InGaZnO$_4$ with an amorphous structure, O atom (bonded to 3 Ga and 1 Zn; 3.19 Å from the defect) at an O vacancy holding one H (charge -1; as H on metal; the missing O was bonded to 2 In and 1 Zn; nearest metals In at 2.0 Å, In at 2.1 Å, Zn at 2.4 Å, Ga at 2.8 Å and Ga at 2.9 Å) / r2SCAN meta-GGA (remark: not checked against measurements; a learned potential made the glass; metals trap two of the electrons, and in HSE06 such forms are almost never as stable as charge +1; without the cell's charged background, about 0.2 eV higher per unit of positive charge; with the core hole its sign may differ) / initial-state O 1s binding-energy shift (relative to its element's mean in the defect-free film) 0.49 eV / initial-state O 1s binding-energy shift (relative to the same atom without the defect) -0.12 eV